{"compound": "orthorhombic CsHO", "space_group": "Cmc2₁, No. 36", "method": "HSE06", "unit cell dimension a [Å]": 4.402, "b-axis lattice constant [Å]": 11.70, "c-axis lattice parameter [Å]": 4.511, "D_calc [g/cm3]": 4.287, "average nearest-neighbor distance [Å]": 1.653, "Cs–neighbour distance averaged over the 11 closest atoms [Å]": 3.201}
{"compound": "tetragonal Cs₂CuAuCl₆", "space_group": "I4/mmm, No. 139", "method": "MS0", "mh* (harmonic average over directions) [m_e]": 0.559}